First-principles data

We ran SG4 on the point defect S_Te⁰ (site 1 of 6) in Zn₂Cd₅STe₆ in P1 (28-atom cell) and found that its calculated width of the largest electronic gap close to EF is 0.580 eV and its calculated E_LUMO − E_HOMO is 0.580 eV.

When W₄TeS₇ in Pm is calculated with vdW-DF2, the D(E) averaged from about 0.4 eV below to about 0.4 eV above EF is 0.259 states/eV per atom.

When Cu₃Fr₃Sb₂ in R3̄m is calculated with DFT (r2SCAN), the CBM effective mass is 0.36 mₑ.

When Cu₂₁IrAg₂ in P2/m is calculated with HISS (remark: doubtful: it includes the strain energy of another functional's geometry), the ΔE_mix vs. Pmmm AgCu₇ and Pmmm IrCu₇ is 7.538 meV per atom.

We ran hybrid DFT (HSE06) on the point defect V_O⁰ (4-fold site) in AuSrO₂ in C2/m (24-atom cell) and found that its calculated width of the largest electronic gap close to EF is 2.200 eV and its calculated E_LUMO − E_HOMO is 2.200 eV.

We ran r2SCAN+D3(BJ) on the point defect Cd_Ga in niobium gallium carbide MAX phase (1 in 8) and found that its D(E) averaged from about 0.4 eV below to about 0.4 eV above EF is 0.383 states/eV per atom.

When a 2D form of CuS₂C₂O₆F₆ in P1̄ (1 layer) is calculated with DFT (LDA), the total magnetic moment per atom is 0.00 μB per atom.

When a (110) thin film of SnCaSr (about 11 Å thick) is calculated with TASK, the valence band maximum below the vacuum level is 3.02 eV.

When the (100) face of Nb₃AsP₂ in Fdd2 (3.6 Å film) is calculated with hybrid DFT (HSE06) (remark: doubtful), the CBM depth below vacuum is 4.09 eV.

When Y₄ZnC₂Bi in P6̄m2 is calculated with DFT-PBEsol, the compression modulus is 76 GPa.

When Mg5RhAg in P4/mmm is calculated with BEEF-vdW, the D(E) averaged from about 0.4 eV below to about 0.4 eV above EF is 0.418 states/eV per atom.

We ran DFT-PBEsol on the point defect Cd_Hg⁰ in HgCd₂SeTe₂ in Cm (36-atom cell) and found that its calculated E_LUMO − E_HOMO is 0.077 eV.

We ran DFT-PBEsol on Al₃GaPt₄La₂ in P4̄m2 and found that its D(E) averaged from about 0.4 eV below to about 0.4 eV above EF is 0.698 states/eV per atom.

When half-Heusler IrTiAs is calculated with MACE-MPA-0 (machine-learned potential), the compression modulus is 195 GPa.

We ran DFT-PBEsol on the (110) surface of Zr2Ti3Ni2 in C2/m (14.3 Å film) and found that its work function φ is 3.93 eV.

We ran DFT (r2SCAN) on the point defect V_Al⁰ (site 2 of 2) in AlRuBa₂O₆ in R3̄m (40-atom cell) (remark: not the ground state) and found that its net magnetic moment of the simulation cell (spin only) is 9 Bohr magnetons and its maximum spin magnetic moment on a single atom is 1.646 Bohr magnetons.

We ran DFT (r2SCAN) on the (112̄0) face of TaHfSi₂C₄ in P3m1 (8.1 Å film) and found that its D(E) averaged from about 0.2 eV below to about 0.2 eV above EF is 0.131 states/eV per atom.

We ran r2SCAN+rVV10 on Ru substituting for Fe in V2MoFe in Fm-3m (1 in 8) and found that its D(E) averaged from about 0.4 eV below to about 0.4 eV above EF is 0.566 states/eV per atom.

When the (112̄0) face of AlK₂F₆ in P3̄m1 (11.2 Å film) is calculated with DFT (r2SCAN), the surface energy per unit area is 0.39 J m⁻².

We ran DFT (r2SCAN) on the point defect V_Pd⁰ (8-fold site) in Pd₂TiHf₃ in P4mm (24-atom cell) and found that its mean radial displacement of the defect's first coordination shell (positive outward) is -0.040 Å and its maximum change in position of a host atom is 0.056 Å.

We ran r2SCAN+rVV10 on Co6BSn2 in Fm-3m (remark: doubtful: it includes the strain energy of another functional's geometry) and found that its formation energy is 0.05 eV/atom.

We ran HISS+SOC on Cu₂YLaO₄ in P3̄m1 and found that its calculated energy band gap is 4.42 eV.

We ran r2SCAN+rVV10 on the point defect V_Ta⁰ (site 1 of 2) in NbTaHfC₃ in P3m1 (48-atom cell) and found that its D(E) averaged from about 0.4 eV below to about 0.4 eV above EF is 0.360 states/eV per atom.

When In₂ZnSe₂S₂ in Cmm2 is calculated with DFT-PBEsol, the mean atomic volume is 25.0 Å3/atom.